oxygen interstitial (O_i) in the vicinity of the SiO$_2$–4H-SiC(11$\bar{2}$0) interface, 3.5 Å from interface 1 on the a-SiO$_2$ side, q = +1: 1 O + 1 Si neighbours, q = -2: 2 Si neighbours | TASK (remark: one site in one model; a metastable level in HSE06; the defect moves or rebonds away from this site; not converged with the cell's size; the same calculation in HSE06 missed its lab check) | transition level above valence band of 4H-SiC (0/-1): 1.42 eV